Computed values

initially bare amorphous InGaZnO4, after adsorbing 6.0 HCl per nm², 1.16 nm² cell by r²SCAN+rVV10 (remark: a rebuilt layer, which a real surface needn't reach; from a provisional projection; one patch of a glass that a learned potential made) => average In-O back-bond ICOHP before surface modification (bonds that stay intact, surface In that receives 1 added Cl) -4.43 eV, ICOHP_avg,after of retained In–O back bonds for surface In coordinated by 1 added Cl -3.71 eV
restructured hexagonal La₂O₃(0001) surface, hydroxylated with OH groups, onto which 1.7 HCl per nm² have been adsorbed, 1.20 nm² cell by r²SCAN+rVV10 (remark: a rebuilt layer, which a real surface needn't reach; from a provisional projection) => average La-O back-bond ICOHP before surface modification (bonds that stay intact, surface La that receives 1 added Cl) -3.19 eV, ICOHP_avg,after of retained La–O back bonds for surface La coordinated by 1 added Cl -3.15 eV
F-containing amorphous Al₂O₃ (restructured, HF uptake of 0.9 molecules nm⁻²), 1.11 nm² cell by r²SCAN+rVV10 (remark: a rebuilt layer, which a real surface needn't reach; from a provisional projection; one patch of a glass that a learned potential made) => average Al-O back-bond ICOHP before surface modification (bonds that stay intact, surface Al that receives 1 added F) -5.50 eV, ICOHP_avg,after of retained Al–O back bonds for surface Al coordinated by 1 added F -5.39 eV
hydroxylated monoclinic HfO2(001), with 7.6 bridging OH per nm², after replacing 3.8 OH per nm² by Br, 1.05 nm² cell by r²SCAN+rVV10 (remark: from a provisional projection) => average Hf-O back-bond ICOHP before surface modification (bonds that stay intact, surface Hf that receives 1 added Br) -4.62 eV, ICOHP_avg,after of retained Hf–O back bonds for surface Hf coordinated by 1 added Br -5.20 eV
initially bare bixbyite In₂O₃(111) surface at hydrogen coverage of 6.8 atoms nm⁻², 1.78 nm² cell by r²SCAN+rVV10 (remark: a rebuilt layer, which a real surface needn't reach; electrons probably enter the slab's conduction band, so it's sensitive to the cell and method; from a provisional projection) => average In-O back-bond ICOHP before surface modification (bonds that stay intact, surface In that receives 1 added H) -3.79 eV, ICOHP_avg,after of retained In–O back bonds for surface In coordinated by 1 added H -3.07 eV
OH-terminated a-SiO₂ with 2.8 HF/nm² adsorbed (rearranged structure), 1.45 nm² cell by r²SCAN+rVV10 (remark: a rebuilt layer, which a real surface needn't reach; from a provisional projection; one patch of a glass that a learned potential made) => average Si-O back-bond ICOHP before surface modification (bonds that stay intact, surface Si that receives 1 added F) -8.91 eV, ICOHP_avg,after of retained Si–O back bonds for surface Si coordinated by 1 added F -8.98 eV
initially clean m-ZrO₂(-111) with substitutional S_O at an areal density of 10.5 nm⁻², 1.33 nm² cell by r²SCAN+rVV10 (remark: a rebuilt layer, which a real surface needn't reach; from a provisional projection) => average Zr-O back-bond ICOHP before surface modification (bonds that stay intact, surface Zr that receives 3 added S) -3.75 eV, ICOHP_avg,after of retained Zr–O back bonds for surface Zr coordinated by 3 added S -4.26 eV
hydroxylated wz-ZnO(0001) with a bridging OH density of 5.6 nm⁻², after HF adsorption to 7.4 nm⁻², 1.08 nm² cell by r²SCAN+rVV10 (remark: a rebuilt layer, which a real surface needn't reach; from a provisional projection; the polar slab has an unscreened field) => average Zn-O back-bond ICOHP before surface modification (bonds that stay intact, surface Zn that receives 2 added F) -1.72 eV, ICOHP_avg,after of retained Zn–O back bonds for surface Zn coordinated by 2 added F -1.82 eV
initially clean rutile TiO₂(110) with 3.5 adsorbed HCl molecules per nm², 1.15 nm² cell by r²SCAN+rVV10 (remark: a rebuilt layer, which a real surface needn't reach; from a provisional projection; sensitive to the slab's thickness) => average Ti-O back-bond ICOHP before surface modification (bonds that stay intact, surface Ti that receives 1 added Cl) -4.26 eV, ICOHP_avg,after of retained Ti–O back bonds for surface Ti coordinated by 1 added Cl -4.28 eV
a rearranged form of bare β-Ga2O3(010), after replacing 0.7 O per nm² by S, 1.37 nm² cell by r²SCAN+rVV10 (remark: from a provisional projection) => average Ga-O back-bond ICOHP before surface modification (bonds that stay intact, surface Ga that receives 1 added S) -4.53 eV, ICOHP_avg,after of retained Ga–O back bonds for surface Ga coordinated by 1 added S -4.53 eV
MgO(100), starting from the clean surface, with 11.4 O per nm² each exchanged for 2 F, 1.41 nm² cell by r²SCAN+rVV10 (remark: a rebuilt layer, which a real surface needn't reach; from a provisional projection; the slab may be too thin) => average Mg-O back-bond ICOHP before surface modification (bonds that stay intact, surface Mg that receives 2 added F) -1.42 eV, ICOHP_avg,after of retained Mg–O back bonds for surface Mg coordinated by 2 added F -1.49 eV
originally bare (010) face of alpha-MoO₃ after uptake of 7.0 HF molecules per square nanometer, 1.29 nm² cell by r²SCAN+rVV10 (remark: a rebuilt layer, which a real surface needn't reach; from a provisional projection; the slab may be too thin) => initial mean ICOHP of the Mo–O back bonds that survive modification, for surface Mo that ends up lifted and bonded to 5 added F -9.18 eV, average ICOHP of the intact Mo–O back bonds after modification for a lifted surface Mo atom bonded to 5 added F -12.18 eV